ordered InP0.4As0.6 (C2), N replacing P (N_P), 1 out of 6
functional: BLYP+D3(BJ)
remark: doubtful: it includes the strain energy of another functional's geometry
substitutional energy: 0.70 eV

MgNiN (P42/mmc), Mn substituting for Mg, 1 in 8
functional: r²SCAN
remark: doubtful: it includes the strain energy of another functional's geometry
substitutional energy: 0.74 eV

ScGe2 (C2/c), Zr replacing Sc (Zr_Sc), 1 out of 10
functional: GGA-PBEsol
substitutional energy: -0.24 eV

Hf3AlN (Cmcm), Ru replacing Hf (Ru_Hf) (15-fold site), 1 out of 18
functional: rev-vdW-DF2
remark: doubtful: it includes the strain energy of another functional's geometry
substitutional energy: 1.56 eV

HgAl2S4 (I-4), Zn replacing Al (Zn_Al) (site 2 of 2), 1 out of 16
functional: r²SCAN+D3(BJ)-ATM
substitutional energy: 2.86 eV

L12 NbIr3, Sb replacing Ir (Sb_Ir), 1 out of 24
functional: GGA-PBEsol
substitutional energy: 1.81 eV

Cs2RbAlCl6 (Fm-3m), K substituting for Rb, 1 in 4
functional: r²SCAN
substitutional energy: -0.12 eV

ordered GaSe0.5S0.5 (R3m), Sb replacing S (Sb_S), 1 out of 7
functional: rev-vdW-DF2
substitutional energy: 1.97 eV

stannite Cu2HgSnSe4, Ag replacing Cu (Ag_Cu), 1 out of 8
functional: SOGGA
remark: doubtful: it includes the strain energy of another functional's geometry
substitutional energy: 0.28 eV

WMo3Se6Te2 (Cm), P replacing Se (P_Se) (site 6 of 6), 1 out of 12
functional: SevenNet-0+D3(BJ) (machine-learned potential)
substitutional energy: 0.62 eV

GdIrIn (P31m), Mn replacing Ir (Mn_Ir) (next to 6 Gd and 3 In), 1 out of 9
functional: SevenNet-0 (machine-learned potential)
substitutional energy: 1.42 eV

perovskite YGaO3 (Pnma), Ge replacing Ga (Ge_Ga), 1 out of 8
functional: SevenNet-0 (machine-learned potential)
substitutional energy: 1.33 eV

BaCuBi (P-6m2), Ag substituting for Cu, 1 in 8
functional: DFT-LDA
substitutional energy: -0.26 eV

ZnV2O4 (I41/amd), Bi replacing vanadium (Bi_V), 1 out of 8
functional: DFT-LDA
remark: doubtful: it includes the strain energy of another functional's geometry
substitutional energy: 4.91 eV

HfRuCoAl (F-43m), Sn replacing Al (Sn_Al), 1 out of 8
functional: GGA-PBEsol
substitutional energy: 0.86 eV

Hf2CoGe2 (Cmmm), Ni replacing Co (Ni_Co), 1 out of 6
functional: r²SCAN
substitutional energy: -0.27 eV